Within HSE06 hybrid DFT, F on O's site next to F on O's site in θ-Al2O3 in C2/m (charge -1, spin 1/2, on the O site with 3 Al at a mean 1.83 Å and the O site with 3 Al at a mean 1.79 Å, about C1 symmetry, nucleus: Al with 3 O at 1.79 to 1.85 Å and 1 Al at 2.46 Å, 2.46 Å from the atom with the most spin) (remark: the isotropic part lacks core polarization) is found to have an isotropic ²⁷Al hyperfine coupling a of 266 MHz and an axial ²⁷Al hyperfine coupling b (A∥ = a + 2b) of 20.2 MHz.

Within HSE06 hybrid DFT, a Si vacancy adjacent to a Sc-for-Si substitution (VSi–ScSi) in 4H-SiC (hexagonal and quasi-cubic Si sites, net spin 2 μB at charge -1 and 3 μB at charge -2, metastable configuration at charge -1) (remark: the same atoms are lower as another defect; may be a broken-symmetry spin state; the spin is unsure; the pair isn't bound at some charges; such values missed their lab check) is found to have a relaxation energy (charge -1, from the geometry of charge -2) of 0.23 eV, a Huang Rhys factor (charge -1, from the geometry of charge -2) of 3.4, an effective phonon energy (charge -1, along the -1/-2 configuration coordinate) of 55 meV, a relaxation energy (charge -2, from the geometry of charge -1) of 0.24 eV, a Huang Rhys factor (charge -2, from the geometry of charge -1) of 3.4 and an effective phonon energy (charge -2, along the -1/-2 configuration coordinate) of 55 meV.

The removal of one surface atom as SiI2(g) on initially clean Si(100)-p(2×2) with buckled dimers after adsorption of 3.4 I atoms per nm² (A = 1.18 nm² per surface cell) was studied in RPBE//r²SCAN+rVV10 (remark: not checked against measurements; an upper bound), where its removal energy (at the easiest site found, with any ligands taken from the surface) equals 4.13 eV.

Within rev-vdW-DF2, HCOOH* → CHOH* + O* on Ir(111) precovered with 3.9 CO/nm² (lateral cell area: 1.03 nm²) (remark: this method missed its lab check on clean surfaces' barriers) is found to have an activation barrier from the adsorbed reactant of 1.06 eV, a reverse activation barrier from the separately adsorbed products of 0.74 eV, an energy of the transition state relative to the gas-phase reactant of 0.39 eV and an energy of the transition state less that on the clean surface, both relative to the gas of 0.23 eV.